Calculations on InGa$_{3}$Se$_{2}$S$_{2}$ (space group P3m1) (+2% uniaxial strain parallel to [11-20]) with PBE+D3(BJ) yield a calculated E$_{g}$ of 0.70 eV.
Calculations on GeSi$_{2}$N$_{4}$ (space group Cc) with HSE06@PBE yield a calculated E$_{g}$ of 4.70 eV.